Calculated properties

PtPd2Ag3 [P-3m1], neutral vacant Ag site, 36 atoms per supercell, pure elements as reference / r2SCAN-L (remark: doubtful: it includes the strain energy of another functional's geometry) / E_f 1.06 eV
Hf3IrAl3Si2(10-10) [P-62m], t_film = 11.3 Å / GGA-PBEsol / near-Fermi-level density of states (DOS, window half-width ≈ 0.2 eV) 0.566 states/eV per atom
scheelite-type RbO4I(001), t_film = 12.9 Å / r²SCAN / EA 4.70 eV
V2MoAu(100) [P4/nmm], t_film = 9.2 Å / BEEF-vdW (remark: doubtful: it includes the strain energy of another functional's geometry) / surface formation energy 2.29 J/m^2
Zr2CrN3(010) [Immm], t_film = 9.0 Å / HSE / calculated band gap 0.00 eV
Zr2PdGe2(100) [P4/mbm], t_film = 13.2 Å / HSE (remark: doubtful: it includes the strain energy of another functional's geometry) / surface formation energy 1.92 J/m^2
Rb3NbSe2Te2 [Fmm2] / r2SCAN+rVV10 / ΔH_f -1.14 eV per atom
YCo2Si2 [I4/mmm], Co-site Fe, doped with 25% iron / HSE / near-Fermi-level density of states (DOS, window half-width ≈ 0.4 eV) 0.261 states/eV per atom